Computed values

formula & space group & theory & formation energy per atom [eV per atom] \\
\hline
SrSn3Se4 & Pm-3m, cubic & r2SCAN & -0.9 \\
ordered Hf0.25Ti0.75N & Pm-3m, cubic & r2SCAN & -1.9 \\
ZrTi2SnN & Cmcm, orthorhombic & r2SCAN & -1.1 \\
SrAlO(BO3) & Cccm, orthorhombic & r2SCAN & -3.1 \\